Calculated properties

[DFT-r2SCAN] Mn9Co4Ga11 [C2/m], (001) surface: surface energy per unit area = 1.21 J/m2